First-principles data

r2SCAN+rVV10 shifted to the HSE06 gap run on FrICl6 (space group R-3m) finished: RI (long-wavelength limit) = 2.20, clamped-ion dielectric permittivity ε(∞) = 4.85, optical constant n at 589 nm = 2.45, Δn (long-wavelength limit) = 0.058, birefringence at 589 nm = 0.073, Abbe's number = 4.8
r2SCAN+U shifted to the HSE06 gap run on CaLaMo2O6 (space group No. 6) finished: RI (long-wavelength limit) = 2.39, clamped-ion dielectric permittivity ε(∞) = 5.73, Δn (long-wavelength limit) = 0.342, birefringence at 589 nm = 1.341, E_onset (direct absorption, α = 1/μm) = 1.45 eV, calculated E_onset − Eg = 0.13 eV
r2SCAN shifted to the HSE06 gap run on MnPdPtO6 (space group No. 163) finished: RI (long-wavelength limit) = 3.56, clamped-ion dielectric permittivity ε(∞) = 12.7, optical constant n at 589 nm = 3.62, Δn (long-wavelength limit) = 0.101, birefringence at 589 nm = 0.465, E_onset (direct absorption, α = 1/μm) = 1.38 eV
r2SCAN shifted to the HSE06 gap run on Cu3NbTeSe3 (space group No. 160) finished: RI (long-wavelength limit) = 2.79, clamped-ion dielectric permittivity ε(∞) = 7.80, optical constant n at 589 nm = 3.17, Δn (long-wavelength limit) = 0.070, birefringence at 589 nm = 0.113, E_onset (direct absorption, α = 1/μm) = 2.58 eV
r2SCAN shifted to the HSE06 gap run on YMg2PaS6 (space group No. 146) finished: RI (long-wavelength limit) = 2.38, clamped-ion dielectric permittivity ε(∞) = 5.67, optical constant n at 589 nm = 2.52, Δn (long-wavelength limit) = 0.006, birefringence at 589 nm = 0.010, Abbe's number = 12
r2SCAN shifted to the HSE06 gap run on BaPdF4 (space group No. 70) finished: RI (long-wavelength limit) = 1.61, clamped-ion dielectric permittivity ε(∞) = 2.60, optical constant n at 589 nm = 1.64, Δn (long-wavelength limit) = 0.104, birefringence at 589 nm = 0.108, Abbe's number = 31
r2SCAN shifted to the HSE06 gap run on Li3La2NpS6 (space group No. 12) finished: RI (long-wavelength limit) = 2.38, clamped-ion dielectric permittivity ε(∞) = 5.67, optical constant n at 589 nm = 2.73, Δn (long-wavelength limit) = 0.217, birefringence at 589 nm = 0.552, E_onset (direct absorption, α = 1/μm) = 2.09 eV
r2SCAN+rVV10 shifted to the HSE06 gap run on Ca2SiTe4 (space group Pnma) finished: RI (long-wavelength limit) = 2.46, clamped-ion dielectric permittivity ε(∞) = 6.07, optical constant n at 589 nm = 2.69, Δn (long-wavelength limit) = 0.097, birefringence at 589 nm = 0.133, E_onset (direct absorption, α = 1/μm) = 2.65 eV
r2SCAN shifted to the HSE06 gap run on K2NaScF6 (space group No. 87) finished: RI (long-wavelength limit) = 1.43, clamped-ion dielectric permittivity ε(∞) = 2.03, optical constant n at 589 nm = 1.43, Δn (long-wavelength limit) = 0.002, birefringence at 589 nm = 0.002, Abbe's number = 91
r2SCAN+rVV10 shifted to the HSE06 gap run on C2H4N8O2Zn (space group No. 15) finished: RI (long-wavelength limit) = 1.75, clamped-ion dielectric permittivity ε(∞) = 3.07, optical constant n at 589 nm = 1.78, Δn (long-wavelength limit) = 0.386, birefringence at 589 nm = 0.416, Abbe's number = 36
r2SCAN shifted to the HSE06 gap run on Y2W2O9 (space group No. 14) finished: RI (long-wavelength limit) = 2.16, clamped-ion dielectric permittivity ε(∞) = 4.67, optical constant n at 589 nm = 2.22, Δn (long-wavelength limit) = 0.103, birefringence at 589 nm = 0.120, Abbe's number = 28
r2SCAN shifted to the HSE06 gap run on UNp2O6 (space group No. 71) finished: RI (long-wavelength limit) = 2.58, clamped-ion dielectric permittivity ε(∞) = 6.67, optical constant n at 589 nm = 3.69, Δn (long-wavelength limit) = 0.586, birefringence at 589 nm = 1.811, E_onset (direct absorption, α = 1/μm) = 2.00 eV
r2SCAN+rVV10 shifted to the HSE06 gap run on C16H12ClNO2S (space group No. 9) finished: RI (long-wavelength limit) = 1.92, clamped-ion dielectric permittivity ε(∞) = 3.68, optical constant n at 589 nm = 2.20, Δn (long-wavelength limit) = 0.348, birefringence at 589 nm = 0.568, E_onset (direct absorption, α = 1/μm) = 2.27 eV
r2SCAN+rVV10 shifted to the HSE06 gap run on C24H10N2Na2O18Zn4 (space group No. 12) finished: RI (long-wavelength limit) = 1.75, clamped-ion dielectric permittivity ε(∞) = 3.07, optical constant n at 589 nm = 1.79, Δn (long-wavelength limit) = 0.265, birefringence at 589 nm = 0.304, Abbe's number = 24
r2SCAN+rVV10 shifted to the HSE06 gap run on Mg10PtBi4 (space group No. 87) finished: RI (long-wavelength limit) = 4.29, clamped-ion dielectric permittivity ε(∞) = 18.4, optical constant n at 589 nm = 4.11, Δn (long-wavelength limit) = 0.008, birefringence at 589 nm = 0.190, E_onset (direct absorption, α = 1/μm) = 0.82 eV
r2SCAN shifted to the HSE06 gap + spin-orbit coupling run on RaAt2 (space group No. 225) finished: RI (long-wavelength limit) = 2.09, clamped-ion dielectric permittivity ε(∞) = 4.35, optical constant n at 589 nm = 2.21, Abbe's number = 11, E_onset (direct absorption, α = 1/μm) = 2.89 eV, calculated E_onset − Eg = 0.05 eV